Computed values

GaHgCl (space group P3m1) / vdW-DF-cx / ΔH_f -0.4 eV per atom
Ga₂InSb₃ (space group Imm2) / GGA-PBEsol / ΔH_f -0.1 eV per atom
TlGeP (space group P3m1) / PET-MAD-S 1.6 (machine-learned potential) / ΔH_f 0.1 eV per atom
HfSi₂GeO₈ (space group Cmm2) / SCAN (remark: doubtful: it includes the strain energy of another functional's geometry) / ΔH_f -2.8 eV per atom
HfZrTaNbGe2 (space group C2/c) / GGA-PBEsol / ΔH_f -0.7 eV per atom
Cu5Ge (space group C2/m) / BLYP / ΔH_f 0.1 eV per atom
ZnHg₂SeTe₂ (space group Cm) / PET-OMat-S (machine-learned potential) / ΔH_f -0.3 eV per atom
InYF₆ (space group Fm3̄m) / DFT-LDA / ΔH_f -3.5 eV per atom
BaSr3Cl4F4 (space group I4mm) / SevenNet-0 (machine-learned potential) / ΔH_f -3.2 eV per atom
Pb₂TeBr₂ (space group R3̄m) / vdW-DF3-opt2 / ΔH_f -0.8 eV per atom
Ba3Lu4O9 (space group R3) / optB86b-vdW (remark: doubtful: it includes the strain energy of another functional's geometry) / ΔH_f -3.5 eV per atom
Zn6Se5S (space group P31m) / GGA-PBEsol / ΔH_f -0.7 eV per atom